DFT results

4H-carborundum, Nb_Si center, 4H polytype, charge -1, spin 1, on the quasi-cubic site of Si, about C3v symmetry, nucleus: C with 4 Si at 1.88 Å, 4.24 Å from the atom with the most spin, mean of 6 alike
functional: DFT-HSE06
¹³C isotropic hyperfine parameter a_iso: 4.55 MHz
b(¹³C) (where A∥ = a + 2b): 0.43 MHz
Voronoi atomic spin population ρ: 0.008 electrons
s-projected spin magnetization within the atom's PAW sphere: 0.001 electrons
p-orbital spin population in the atom's PAW sphere: 0.003 electrons